- clean TiN (100) facet, reaction SiMe2(C2H4CF3)(NMe2) → SiMe2(C2H4CF3)* + NMe2* (SiMe2(C2H4CF3)(NMe2) = (dimethylamino)dimethyl(3,3,3-trifluoropropyl)silane), A = 1.16 nm² per cell: optB88-vdW//r²SCAN+rVV10 (remark: r2SCAN+rVV10 missed its lab check on barriers) activation energy Ea referenced to the adsorbed state 1.29 eV, energy of the transition state with respect to the separated reactants -0.08 eV
- amorphous HfO2 with 6.7 OH per nm², carrying the product of Ru(tmm)(CO)3 → Ru(tmm)(CO)2* + CO, reaction Ru(tmm)(CO)2* + H2 → RuH(CO)2(tmm·H)* (and then RuC6H8O2 leaves to the gas), 1.19 nm² cell, gas at 10 Pa: transition-state theory on r²SCAN+rVV10 (remark: not checked against measurements; one patch of a glass that a learned potential made) lg(A/s⁻¹) for the forward reaction of the adsorbed reactant, T = 250 °C 12.0, lg(k/s⁻¹) for the reaction starting from the adsorbed state, 250 °C 4.8
- amorphous Al₂O₃ bearing 7.2 fluorine atoms per square nanometer, reaction Mo(PhEt)2 → Mo(PhEt)* + PhEt (Mo(PhEt)2 = bis(ethylbenzene)molybdenum), surface cell area 2.22 nm², p = 10 Pa: transition-state theory on r²SCAN+rVV10 (remark: this method missed its lab check on sticking probabilities; a higher saddle may lie on the way; a lower path may exist; a structure isn't fully relaxed; one patch of a glass that a learned potential made; the saddle covers only part of the step; the slab has a lower form) log10 of the reaction probability per surface collision at 250 °C -16.1
- amorphous SiO2 with 4.1 OH per nm², reaction O-[C3H9Si]* + Ru(EtCp)(NC4H4) → O-Ru(NC4H4)* + [C3H9Si]EtCp (Ru(EtCp)(NC4H4) = (ethylcyclopentadienyl)(pyrrolyl)ruthenium) at a full inhibitor layer of (dimethylamino)trimethylsilane (bound by SiMe3(NMe2) + H* → SiC3H9* + C2H7N; 2.8 per nm²), 1.45 nm² cell: ωB97M-V//r²SCAN+rVV10 (remark: not checked against measurements; from a constrained structure, not a true saddle; one patch of a glass that a learned potential made; the slab has a lower form) energy of the transition state with respect to the separated reactants 3.95 eV, activation energy Ea referenced to the adsorbed state 4.70 eV
- clean Cu(111), dicobalt hexacarbonyl tert-butylacetylene adsorbed on a full inhibitor layer of aniline (bound by aniline → C6H6N* + ½ H2; 5.4 per nm²), A = 1.48 nm² per cell: rev-vdW-DF2//r²SCAN+rVV10 (remark: not checked against measurements) molecular adsorption energy (negative if bound) -0.59 eV
- amorphous MoO3 with 4.1 OH per nm² (a model of molybdenum's native oxide), reaction O-H* + Ru(EtCp)2 → O-Ru(EtCp)* + EtCpH (Ru(EtCp)2 = bis(ethylcyclopentadienyl)ruthenium) at a full inhibitor layer of butanethiol (bound by BuSH + OH* → C4H9S* + H2O; 4.1 per nm²), less one molecule per cell,, 1.46 nm² cell, gas at 10 Pa: transition-state theory on optB88-vdW//r²SCAN+rVV10 (remark: not checked against measurements; a spectator ligand has slipped on or left its metal; from a constrained structure, not a true saddle; its electronic state is in doubt; one patch of a glass that a learned potential made; other bonds change too; with estimated vibrations) lg(k_rev/s⁻¹), T = 250 °C 7.8
- Ru(0001) with a (2×2) overlayer of 0.25 ML O in hcp hollow sites, reaction [C6H6N]* + MoO2Cl2 → Cl* + [C6H6N]MoO2Cl* at a full inhibitor layer of aniline (bound by aniline → C6H6N* + ½ H2; 4.0 per nm²), A = 1.76 nm² per cell: r²SCAN+rVV10 (remark: not checked against measurements; from a constrained structure, not a true saddle) energy of the transition state with respect to the separated reactants 0.64 eV, activation energy Ea referenced to the adsorbed state 1.36 eV
- a-Si₃N₄ with 4.3 NH₂/nm² and 4.3 NH/nm², reaction [C4H10O3Si]H* + HfCl4 → [C4H10O3Si]HfCl3* + HCl at a full inhibitor layer of butyltrihydroxysilane (bound by Si(nBu)(OH)3 + NH2* → SiC4H11O3* + NH3; 3.4 per nm²), surface cell area 1.16 nm², p = 10 Pa: transition-state theory on rev-vdW-DF2//r²SCAN+rVV10 (remark: not checked against measurements; from a constrained structure, not a true saddle; its edge-sharing tetrahedra may be unusually reactive; one patch of a glass that a learned potential made; the slab has a lower form; the top may be a constrained point on the way into the layer; with estimated vibrations) lg(k/s⁻¹) for the reaction starting from the adsorbed state, 250 °C 9.0